| compound | functional | crystal density [g/cc] | total DOS at the Fermi energy [per eV per atom] |
|---|---|---|---|
| L10 GaTi | DFT (PBEsol) | 6.47 | 0.68 |